Calculated properties

Q: What does PET-MAD-S 1.6 (machine-learned potential) give for TiAl8 (I4/mmm)?
A: The average volume per atom is 15.9 Å^3/atom.